Simulation summary

HSE06 on r2SCAN geometries gives an O atom (bonded to 1 Ga and 2 Zn; 3.93 Å from the defect) at interstitial H (charge -1; as H on metal; nearest metals Zn at 1.7 Å, Zn at 1.7 Å, Ga at 2.8 Å, Zn at 3.4 Å and Ga at 3.5 Å) in InGaZnO4 (amorphous) (remark: such values missed their lab check; a learned potential made the glass; usually not the lowest form at this charge; includes a lasting rearrangement of the glass) a quadrupole coupling C_Q of ¹⁷O of 4.65 MHz. LAK on r2SCAN geometries predicts that an O atom (bonded to 2 In and 2 Zn; to 2 In and 1 Zn without the defect; 3.47 Å from the defect) at interstitial H (charge +1; as a hydroxyl; nearest metals Ga at 2.3 Å, Zn at 2.5 Å, In at 2.6 Å, In at 2.9 Å and Ga at 2.9 Å) in amorphous 1:3:6 indium-gallium-zinc oxide (remark: such values missed their lab check; a learned potential made the glass) has a quadrupole coupling C_Q of ¹⁷O of -2.65 MHz. DFT-r2SCAN predicts that an O atom (bonded to 2 In and 2 Zn; 3.07 Å from the defect) at interstitial H (charge +1; as a hydroxyl; nearest metals In at 2.5 Å, Zn at 2.6 Å, In at 2.8 Å, In at 2.8 Å and Zn at 2.8 Å) in amorphous 3:1:1 indium-gallium-zinc oxide (remark: such values missed their lab check; a learned potential made the glass; includes a lasting rearrangement of the glass) has a quadrupole coupling C_Q of ¹⁷O of 3.34 MHz and a field-gradient asymmetry η of 0.73. HSE06 on r2SCAN geometries predicts that an O atom (neighbours Ga at 1.82 Å (which has 4 O), Zn at 1.93 Å (4 O), Zn at 1.93 Å (4 O); 3.33 Å from the defect) at an O vacancy holding one H (charge +1; as H on metal; the missing O was bonded to 1 Ga and 3 Zn; nearest metals Ga at 1.8 Å, Zn at 1.9 Å, Zn at 2.4 Å, Zn at 3.0 Å and Zn at 3.2 Å) in amorphous Ga-Zn oxide (Ga:Zn = 1:2) (remark: such values missed their lab check; a learned potential made the glass; the sign means little, as η is near 1) has a quadrupole coupling C_Q of ¹⁷O of 4.62 MHz and a field-gradient asymmetry η of 0.99. LAK on r2SCAN geometries gives an O atom (bonded to 1 In, 1 Ga and 1 Zn; 3.67 Å from the defect) at an O vacancy holding one H (charge +1; as H on metal; the missing O was bonded to 1 In, 1 Ga and 1 Zn; nearest metals Ga at 1.7 Å, Zn at 2.1 Å, In at 2.1 Å, In at 3.6 Å and In at 3.8 Å) in amorphous 2:1:1 indium-gallium-zinc oxide (remark: such values missed their lab check; a learned potential made the glass) a quadrupole coupling C_Q of ¹⁷O of 3.73 MHz. HSE06 on r2SCAN geometries gives an O atom (bonded to 1 In, 1 Ga and 1 Zn; 3.27 Å from the defect) at an O vacancy holding two H (charge +2; as one H on metal and a hydroxyl; the missing O was bonded to 2 In and 1 Zn; nearest metals In at 1.9 Å, Zn at 2.3 Å, In at 2.6 Å, Ga at 2.9 Å and Ga at 3.3 Å) in amorphous 3:2:1 indium-gallium-zinc oxide (remark: such values missed their lab check; a learned potential made the glass) a quadrupole coupling C_Q of ¹⁷O of 6.37 MHz. r2SCAN with semicore states predicts that an O atom (bonded to 1 In, 1 Ga and 2 Zn at 1.88 to 2.26 Å) in amorphous 1:1:2 indium-gallium-zinc oxide (defect-free quenched configuration #6) (remark: such values missed their lab check; a learned potential made the glass) has a quadrupole coupling C_Q of ¹⁷O of 2.58 MHz. HSE06 on r2SCAN geometries gives an O atom (bonded to 2 In, 1 Ga and 1 Zn; 2.34 Å from the defect) at an O vacancy holding one H (charge +1; as H on metal; the missing O was bonded to 2 In, 1 Ga and 1 Zn; nearest metals Zn at 2.0 Å, In at 2.1 Å, Ga at 2.3 Å, In at 2.5 Å and Zn at 3.2 Å) in amorphous 3:1:2 indium-gallium-zinc oxide (remark: such values missed their lab check; a learned potential made the glass) a quadrupole coupling C_Q of ¹⁷O of 2.43 MHz.